Calculated properties

MACE-MPA-0 (machine-learned potential) gives CuCsBr3 in P63/mmc, #194 a lowest optical-branch frequency at the BZ center (negative for an imaginary mode) of -50.87 cm^-1. DFT-PBEsol predicts that Al3Ni2CoRu2 in R3m, #160 (uniaxial strain ε = +1% along [1-100]) has a ⟨ε⊥⟩ of -0.315 %. DFT (LDA) gives FeMoTi6 in I4/mmm, #139 (uniaxial strain ε = +0.75% along [001]) a density of electronic states g(E) within roughly 0.2 eV on either side of the Fermi level of 1.417 states/eV per atom. DFT-PBEsol predicts that ordered Sn0.5Ge0.5 in Amm2, #38 (uniaxial strain ε = -1% along [100]) (remark: doubtful) has a strain energy of 1.004 meV atom⁻¹. OFR2 predicts that ZrI2 in P-3m1 (remark: doubtful: it includes the strain energy of another functional's geometry) has a total energy with respect to the R3m structure of 126.4 meV atom⁻¹. DFT-PBEsol predicts that LaLu5IrSe2 in Amm2 has an a-axis lattice constant of 3.788 Å, a b-axis lattice constant of 14.28 Å, a unit-cell edge length c of 7.697 Å, a ρ of 10.88 g/cm³ and a mean nearest-neighbor separation of 2.855 Å. RPA@r²SCAN gives HgSbAs in P3m1 (remark: doubtful: it includes the strain energy of another functional's geometry) a ΔHf of 0.09 eV/atom. PET-OMat-S (machine-learned potential) predicts that GaTi3C in Pm-3m, #221 has a lowest optical-branch frequency at the BZ center (negative for an imaginary mode) of 167.5 cm^-1. SCAN predicts that Mg2Pb3S4Se in R3m, #160 (remark: doubtful: it includes the strain energy of another functional's geometry) has a ΔHf of -0.96 eV/atom. DFT-PBEsol predicts that Ga2Si2S5O in Cm, #8 (remark: doubtful) has a relative permittivity εr (electronic contribution, averaged over directions) of 7.912 and a n_avg (long-wavelength limit, mean over directions) of 2.813. DFT (LDA) predicts that Ba3Si2Ge2 in Immm, #71 has a density of electronic states g(E) within roughly 0.2 eV on either side of the Fermi level of 0.574 states/eV per atom. DFT-HSE06 predicts that In3Co4Mg in P4/mmm, #123 has a lowest optical-branch frequency at the BZ center (negative for an imaginary mode) of 119.5 cm^-1. HISS predicts that Pd4AuLu in F-43m, #216 has a calculated energy gap of 0.00 eV. r²SCAN+rVV10 gives Al4AuCo2 in Imm2, #44 (remark: doubtful: it includes the strain energy of another functional's geometry) a ΔHf of -0.20 eV/atom. BEEF-vdW gives Sn2Ge2Si3 in R3m (-1.6% biaxial strain in the (0001) plane) a strain energy of 5.910 meV atom⁻¹ and an average in-plane stress (tensile positive) of -2.223 GPa. mBEEF predicts that Ni5S in P-1, #2 (in the unit cell of Pd5S) (remark: doubtful: the cells may differ in a second way, such as a distortion that only some of them made, so their differences needn't come from the stated change) has a density of electronic states g(E) within roughly 0.2 eV on either side of the Fermi level of 0.672 states/eV per atom, a spin polarisation of the electronic states near the Fermi level of -61.27 % and a largest on-site spin moment of 1.080 μB. DFT-PBEsol predicts that CuBaO2 in Cmmm, #65 has a volume of 14.9 Å³ per atom. vdW-DF gives Os4CuV5 in P4/mmm, #123 a calculated energy gap of 0.00 eV. DFT-HSE06 gives WZr2Ge2 in P4/mbm, #127 a volume of 17.6 Å³ per atom. DFT (LDA) predicts that SnGe2SiO8 in Cmmm (+0.8% uniaxial strain along [010]) has a directional harmonic mean hole mass ⟨1/mh*⟩⁻¹ of 1.393 m_e. DFT-PBEsol gives CaAu5Si2 in Immm a density of electronic states g(E) within roughly 0.2 eV on either side of the Fermi level of 0.319 states/eV per atom. DFT-PBEsol gives PtCo2 in C2/m, #12 (non-spin-polarized) a density of electronic states g(E) within roughly 0.4 eV on either side of the Fermi level of 2.159 states/eV per atom and an energy relative to the ferromagnetically initialized state of 207.2 meV per Co atom. DFT-r2SCAN predicts that CuMo8 in I4/mmm has an elastic stiffness constant C33 of 427.4 GPa, an elastic stiffness constant C44 of 85.45 GPa, a Poisson's ratio νH in the Hill approximation of 0.349, a polycrystalline longitudinal sound velocity of 6.011 km s⁻¹, a polycrystalline shear wave velocity of 2.896 km s⁻¹ and a θD from elastic constants of 390.5 K. DFT-PBEsol predicts that La4SeS3O4 in Cm, #8 (at 6 gigapascals) has a volume of 18.2 Å³ per atom. PET-MAD-S 1.6 (machine-learned potential) gives In2YKCl6 in R3, #146 (60% unlike-species pairs, R3 ordering) (remark: doubtful: a label or description may not fit the structure that was computed) a relative energy vs. the R3 ordering with 100% heteroatomic pairs of 3.607 meV atom⁻¹. TASK gives MgLiBN2 in I-4m2, #119 an effective mass of electrons of 0.51 m_e. DFT-r2SCAN predicts that NiLiC2O6 in R-3, #148 (remark: doubtful: two programs disagree under PBEsol) has a largest on-site spin moment of 1.219 μB. PET-OMat-S (machine-learned potential) predicts that PdOsHf2P2 in P-4m2, #115 has a polycrystalline shear modulus in the Voigt-Reuss-Hill approximation of 51.07 GPa, a polycrystalline Young's modulus (Hill) of 138.3 GPa, an elastic stiffness constant C11 of 250.9 GPa, an elastic stiffness constant C12 of 101.2 GPa, an elastic stiffness constant C13 of 131.9 GPa and an elastic stiffness constant C33 of 192.8 GPa. DFT-PBEsol predicts that TaLiO3 in Cmcm, #63 has a static relative permittivity of 8.4. In experiments on TaLiO3 (R3c), the static permittivity is 45 (single crystal). DFT-HSE06 gives Zr4HfAlN6 in C2/m (+1% biaxial strain in the (001) plane, other dimensions held) a density of electronic states g(E) within roughly 0.4 eV on either side of the Fermi level of 0.207 states/eV per atom, a strain energy of 3.630 meV atom⁻¹ and an average in-plane stress (tensile positive) of 4.415 GPa. PET-OMat-S+D3(BJ) (machine-learned potential) predicts that Zn3Hg3S4Se2 in P3m1, #156 (uniaxial strain ε = +0.75% along [11-20]) has a volume of 23.7 Å³ per atom. MACE-MPA-0 (machine-learned potential) gives Zn5RuSc in P4/mmm, #123 (biaxial ε∥ = +1.2%, (001) plane) (remark: doubtful: it relaxed to a cell whose proportions differ from the given one's by over 8%) a volume of 17.4 Å³ per atom.